At the r²SCAN level, CsRbCdGe in Amm2 shows an energy above hull of 7 meV/atom, a cohesive energy of 1.79 eV/atom and a density of 4.22 g/cm³.

At the r2SCAN+rVV10 level, K2As3 in Fmmm shows an energy above hull of 0.0 meV/atom, a cohesive energy of 2.74 eV/atom and a density of 3.27 g/cm³.